{"compound": "BaYAuSe3", "space_group": "Cmcm", "method": "r2SCAN+rVV10", "remark": "has imaginary modes", "min. phonon freq. (imag. as negative) [cm⁻¹]": -17, "upper limit of the phonon spectrum [cm⁻¹]": 210, "zone-center wavenumber νLO of the highest longitudinal mode [cm⁻¹]": 210}
{"compound": "RbK2TbV2O8", "space_group": "P-3m1", "method": "DFT-r2SCAN", "remark": "has imaginary modes", "min. phonon freq. (imag. as negative) [cm⁻¹]": -33, "upper limit of the phonon spectrum [cm⁻¹]": 997, "zone-center wavenumber νLO of the highest longitudinal mode [cm⁻¹]": 996}
{"compound": "Tl3FeCl5", "space_group": "I422", "method": "r2SCAN+U+rVV10", "remark": "has imaginary modes", "min. phonon freq. (imag. as negative) [cm⁻¹]": -30, "upper limit of the phonon spectrum [cm⁻¹]": 320, "zone-center wavenumber νLO of the highest longitudinal mode [cm⁻¹]": 316}
{"compound": "In3HfF7", "space_group": "Cm", "method": "r2SCAN+rVV10", "remark": "has imaginary modes", "min. phonon freq. (imag. as negative) [cm⁻¹]": -57, "upper limit of the phonon spectrum [cm⁻¹]": 589, "zone-center wavenumber νLO of the highest longitudinal mode [cm⁻¹]": 587}
{"compound": "MnBAsO", "space_group": "Pmc21", "method": "DFT-r2SCAN", "remark": "has imaginary modes", "min. phonon freq. (imag. as negative) [cm⁻¹]": -53}
{"compound": "Ba2InIrO6", "space_group": "C2/m", "method": "DFT-r2SCAN", "remark": "has imaginary modes", "min. phonon freq. (imag. as negative) [cm⁻¹]": -278}
{"compound": "Sr3Hf2O7", "space_group": "Ccce", "method": "DFT-r2SCAN", "remark": "has imaginary modes", "min. phonon freq. (imag. as negative) [cm⁻¹]": -77, "upper limit of the phonon spectrum [cm⁻¹]": 822}
{"compound": "CsPHSe3", "space_group": "C2/m", "method": "r2SCAN+rVV10", "remark": "has imaginary modes", "min. phonon freq. (imag. as negative) [cm⁻¹]": -468, "upper limit of the phonon spectrum [cm⁻¹]": 1066, "zone-center wavenumber νLO of the highest longitudinal mode [cm⁻¹]": 1066}
{"compound": "MgFeF5", "space_group": "C2/c", "method": "r2SCAN+U", "remark": "has imaginary modes", "min. phonon freq. (imag. as negative) [cm⁻¹]": -90, "upper limit of the phonon spectrum [cm⁻¹]": 723, "zone-center wavenumber νLO of the highest longitudinal mode [cm⁻¹]": 723}
{"compound": "Tl2FeF5", "space_group": "P4/mmm", "method": "r2SCAN+U", "remark": "has imaginary modes", "min. phonon freq. (imag. as negative) [cm⁻¹]": -46, "upper limit of the phonon spectrum [cm⁻¹]": 565, "zone-center wavenumber νLO of the highest longitudinal mode [cm⁻¹]": 531}
{"compound": "V3O6(AsO4)", "space_group": "P-4m2", "method": "r2SCAN+rVV10", "remark": "has imaginary modes", "min. phonon freq. (imag. as negative) [cm⁻¹]": -66, "upper limit of the phonon spectrum [cm⁻¹]": 1084, "zone-center wavenumber νLO of the highest longitudinal mode [cm⁻¹]": 1062}
{"compound": "SrAg2SeS", "space_group": "I4cm", "method": "r2SCAN+rVV10", "remark": "has imaginary modes", "min. phonon freq. (imag. as negative) [cm⁻¹]": -42, "upper limit of the phonon spectrum [cm⁻¹]": 241, "zone-center wavenumber νLO of the highest longitudinal mode [cm⁻¹]": 241}
{"compound": "DyCo6Ge6", "space_group": "P6/mmm", "method": "DFT-r2SCAN", "remark": "has imaginary modes", "min. phonon freq. (imag. as negative) [cm⁻¹]": -90, "upper limit of the phonon spectrum [cm⁻¹]": 347}
{"compound": "Ba2AgCuSe2F2", "space_group": "P-4m2", "method": "DFT-r2SCAN", "remark": "has imaginary modes", "min. phonon freq. (imag. as negative) [cm⁻¹]": -24, "upper limit of the phonon spectrum [cm⁻¹]": 344, "zone-center wavenumber νLO of the highest longitudinal mode [cm⁻¹]": 344}
{"compound": "CaAg2SnS4", "space_group": "I-42m", "method": "r2SCAN+rVV10", "remark": "has imaginary modes", "min. phonon freq. (imag. as negative) [cm⁻¹]": -27, "upper limit of the phonon spectrum [cm⁻¹]": 376, "zone-center wavenumber νLO of the highest longitudinal mode [cm⁻¹]": 376}
{"compound": "CuGaOS", "space_group": "P21/c", "method": "DFT-r2SCAN", "remark": "has imaginary modes", "min. phonon freq. (imag. as negative) [cm⁻¹]": -27, "upper limit of the phonon spectrum [cm⁻¹]": 796}
{"compound": "Ag2CdSiO4", "space_group": "I-4", "method": "DFT-r2SCAN", "remark": "has imaginary modes", "min. phonon freq. (imag. as negative) [cm⁻¹]": -91}
{"compound": "HfRuSi", "space_group": "P-62m", "method": "DFT-r2SCAN", "remark": "has imaginary modes", "min. phonon freq. (imag. as negative) [cm⁻¹]": -84, "upper limit of the phonon spectrum [cm⁻¹]": 417}
{"compound": "BaBiBSe4", "space_group": "P21/m", "method": "r2SCAN+rVV10", "remark": "has imaginary modes", "min. phonon freq. (imag. as negative) [cm⁻¹]": -59, "upper limit of the phonon spectrum [cm⁻¹]": 585, "zone-center wavenumber νLO of the highest longitudinal mode [cm⁻¹]": 585}
{"compound": "In2Cr3O8", "space_group": "C2/m", "method": "r2SCAN+U", "remark": "has imaginary modes", "min. phonon freq. (imag. as negative) [cm⁻¹]": -265}
{"compound": "ZrSn3F10", "space_group": "Cmcm", "method": "r2SCAN+rVV10", "remark": "has imaginary modes", "min. phonon freq. (imag. as negative) [cm⁻¹]": -82, "upper limit of the phonon spectrum [cm⁻¹]": 583, "zone-center wavenumber νLO of the highest longitudinal mode [cm⁻¹]": 583}
{"compound": "YRu3Si2", "space_group": "P6/mmm", "method": "DFT-r2SCAN", "remark": "has imaginary modes", "min. phonon freq. (imag. as negative) [cm⁻¹]": -113, "upper limit of the phonon spectrum [cm⁻¹]": 467}
{"compound": "CuZnP2O7", "space_group": "C2", "method": "DFT-r2SCAN", "remark": "has imaginary modes", "min. phonon freq. (imag. as negative) [cm⁻¹]": -63, "upper limit of the phonon spectrum [cm⁻¹]": 1215, "zone-center wavenumber νLO of the highest longitudinal mode [cm⁻¹]": 1215}
{"compound": "Ti3VO8", "space_group": "C222", "method": "r2SCAN+U", "remark": "has imaginary modes", "min. phonon freq. (imag. as negative) [cm⁻¹]": -57, "upper limit of the phonon spectrum [cm⁻¹]": 802, "zone-center wavenumber νLO of the highest longitudinal mode [cm⁻¹]": 797}
{"compound": "MgNi6Ge6", "space_group": "P6/mmm", "method": "DFT-r2SCAN", "remark": "has imaginary modes", "min. phonon freq. (imag. as negative) [cm⁻¹]": -82, "upper limit of the phonon spectrum [cm⁻¹]": 344}
{"compound": "Ba2LaCu2VO8", "space_group": "P4/mmm", "method": "DFT-r2SCAN", "remark": "has imaginary modes", "min. phonon freq. (imag. as negative) [cm⁻¹]": -426}
{"compound": "Rh6Sn4B", "space_group": "P63/mmc", "method": "DFT-r2SCAN", "remark": "has imaginary modes", "min. phonon freq. (imag. as negative) [cm⁻¹]": -62, "upper limit of the phonon spectrum [cm⁻¹]": 641}
{"compound": "AlF3", "space_group": "Cmmm", "method": "DFT-r2SCAN", "remark": "has imaginary modes", "min. phonon freq. (imag. as negative) [cm⁻¹]": -51, "upper limit of the phonon spectrum [cm⁻¹]": 807, "zone-center wavenumber νLO of the highest longitudinal mode [cm⁻¹]": 807}
{"compound": "CuAs2O6", "space_group": "C2/c", "method": "DFT-r2SCAN", "remark": "has imaginary modes", "min. phonon freq. (imag. as negative) [cm⁻¹]": -48, "upper limit of the phonon spectrum [cm⁻¹]": 982, "zone-center wavenumber νLO of the highest longitudinal mode [cm⁻¹]": 982}
{"compound": "Al3BC", "space_group": "P63/mmc", "method": "DFT-r2SCAN", "remark": "has imaginary modes", "min. phonon freq. (imag. as negative) [cm⁻¹]": -127, "upper limit of the phonon spectrum [cm⁻¹]": 850}
{"compound": "Ba2YCu2InO7", "space_group": "P4/mmm", "method": "DFT-r2SCAN", "remark": "has imaginary modes", "min. phonon freq. (imag. as negative) [cm⁻¹]": -204, "upper limit of the phonon spectrum [cm⁻¹]": 662, "zone-center wavenumber νLO of the highest longitudinal mode [cm⁻¹]": 659}
{"compound": "Na3In(PO4)2", "space_group": "C2/m", "method": "DFT-r2SCAN", "remark": "has imaginary modes", "min. phonon freq. (imag. as negative) [cm⁻¹]": -25, "upper limit of the phonon spectrum [cm⁻¹]": 1196, "zone-center wavenumber νLO of the highest longitudinal mode [cm⁻¹]": 1196}